Calculated properties

Calculations on an isolated sheet of GeSe<sub>2</sub> (germanium diselenide) (P-3m1) (1 ML) with optB88-vdW (remark: doubtful) yield a work function of 5.96 eV. Calculations on a (110)-oriented ZnMn surface (Pm-3m) (6.2 Å thick) with DFT (PBEsol) yield a work function of 4.76 eV. With DFT-LDA, we obtain for the (10-10) surface of breithauptite (NiSb) (P63/mmc) (10.3 Å film) a work function of 4.61 eV. With DFT (PBEsol), we obtain for the (10-10) surface of NiAs-type NiTe (P63/mmc) (10.3 Å film) a work function of 4.67 eV. Calculations on the (100) surface of ZrNiGe2 (Pmn21) (3.9 Å film) with vdW-DF-cx yield a work function of 4.29 eV. Calculations on a (001)-oriented film of YSb (yttrium antimonide) (thickness ~12 Å, Lu replacing the outermost Y atoms) with DFT (PBE) yield a work function of 4.21 eV. With revPBE, we obtain for the (001) surface of CoP (Pnma) (13.7 Å film) a work function of 4.95 eV. Calculations on the (100) surface of Bi2O2Se (I4/mmm) (5.9 Å film) with DFT (PBE) yield a work function of 4.25 eV. With DFT (PBEsol), we obtain for a (100)-oriented film of WTa (thickness: approx. 11 Å) a work function of 4.11 eV. Calculations on a (010)-oriented alpha-zirconium monosilicide surface (Pnma) (5.7 Å thick) with DFT-LDA yield a work function of 4.01 eV. Calculations on the (0001) surface of hexagonal diamond Sn (P63/mmc) (18.9 Å film, hydrogen-capped) with revPBE+D3(BJ) yield a work function of 4.17 eV. Calculations on a (0001)-oriented film of K (potassium) (thickness ~8 Å, Na replacing the outermost K atoms) with DFT (PBE) yield a work function of 2.66 eV.